Computed values

With optPBE-vdW, we obtain for the Zr-Au-Ag-Zn compound ZrAuAgZn (Imm2, no. 44) a volume of 18.2 Å³ per atom.

With DFT-PBEsol, we obtain for GeSi4C5 (I-4) a frequency of the lowest Γ-point optical mode (negative values denote imaginary frequencies) of 276.4 cm⁻¹, a ⟨ε_∞⟩ of 7.290, an isotropic average of the lattice thermal conductivity tensor at 300 K of 157.6 W/m·K, a κ_lat ⊥ c at 300 K of 161.9 W/m·K, an average lattice thermal conductivity of the isotopically pure crystal at 300 K of 191.9 W/m·K and a zero-frequency electronic refractive index (directional average) of 2.700.

Calculations on BiO6SbSr (P312, no. 149) with AM05 yield a calculated minimum direct band gap of 1.959 eV.

With DFT (r2SCAN), we obtain for Li8Po3Te (Pm-3m) an average electron effective mass of 0.34 mₑ.